Computed values

| formula | system | functional | remark | result |
|---|---|---|---|---|
| magnesium and titanium co-doped zinc blende GaN, 12.5 at.% Mg and 12.5 at.% Ti on the cation sublattice | stress-free, one quasi-random Ga36Mg6Ti6N48 cell | r²SCAN | not checked against measurements | lattice constant a 4.535 Å |
| Hf₀.₅Zr₀.₅O₂ in the polar orthorhombic Pca2_1 structure with Al replacing 3.12% and Sc replacing 3.12% of the cations, charge-balanced by vacancies on 1.56% of the O sites | stress-free, one quasi-random Hf15Zr15AlScO63 cell | r²SCAN+rVV10 | not checked against measurements | lattice constant a 5.245 Å; lattice constant b 5.038 Å; lattice constant c 5.070 Å |